low-density non-crystalline InGaZnO4 (mass density 5.24 g/cm³), O atom (bonded to 3 In; 3.66 Å from the defect) at interstitial H (charge -1; as a hydroxyl; nearest metals Zn at 2.6 Å, In at 2.7 Å, Ga at 3.4 Å, Ga at 3.5 Å and Zn at 3.6 Å) / DFT-r2SCAN (remark: not checked against measurements; a learned potential made the glass; metals trap two of the electrons, and in HSE06 such forms are almost never as stable as charge +1; includes a lasting rearrangement of the glass; without the cell's charged background, about 0.2 eV higher per unit of positive charge; with the core hole its sign may differ) / initial-state contribution to the O 1s binding energy shift from the average over O atoms in the defect-free film: -0.56 eV / initial-state chemical shift of the O 1s XPS binding energy from the same atom's defect-free value: -0.07 eV
amorphous 1:3:6 indium-gallium-zinc oxide, O atom (bonded to 2 In and 2 Zn; 3.70 Å from the defect) at an O vacancy holding one H (charge -1; as H on metal; the missing O was bonded to 1 In, 1 Ga and 2 Zn; nearest metals Zn at 1.5 Å, Ga at 1.7 Å, Zn at 2.0 Å, In at 2.6 Å and Ga at 3.5 Å) / DFT-r2SCAN (remark: not checked against measurements; a learned potential made the glass; metals trap two of the electrons, and in HSE06 such forms are almost never as stable as charge +1; without the cell's charged background, about 0.2 eV higher per unit of positive charge; with the core hole its sign may differ) / initial-state contribution to the O 1s binding energy shift from the average over O atoms in the defect-free film: 0.07 eV / initial-state chemical shift of the O 1s XPS binding energy from the same atom's defect-free value: 0.13 eV
amorphous In-Zn-O with In:Zn = 1:5, O atom (bonded to 1 In and 3 Zn; 3.02 Å from the defect) at an O vacancy holding one H (charge +1; as H on metal; the missing O was bonded to 2 In and 2 Zn; nearest metals Zn at 2.0 Å, Zn at 2.0 Å, In at 2.2 Å, In at 2.9 Å and Zn at 3.2 Å) / DFT-r2SCAN (remark: not checked against measurements; a learned potential made the glass; without the cell's charged background, about 0.2 eV higher per unit of positive charge; with the core hole its sign may differ) / initial-state contribution to the O 1s binding energy shift from the average over O atoms in the defect-free film: 0.19 eV / initial-state chemical shift of the O 1s XPS binding energy from the same atom's defect-free value: 0.17 eV
amorphous In-Ga-O with In:Ga = 1:5, O atom (bonded to 1 In and 2 Ga; 3.02 Å from the defect) at interstitial H (charge -1; as H on metal; nearest metals Ga at 1.5 Å, Ga at 2.7 Å, Ga at 2.8 Å, Ga at 2.9 Å and Ga at 3.1 Å) / DFT-r2SCAN (remark: not checked against measurements; a learned potential made the glass; usually not the lowest form at this charge; without the cell's charged background, about 0.2 eV higher per unit of positive charge; with the core hole its sign may differ) / initial-state contribution to the O 1s binding energy shift from the average over O atoms in the defect-free film: -0.01 eV / initial-state chemical shift of the O 1s XPS binding energy from the same atom's defect-free value: 0.00 eV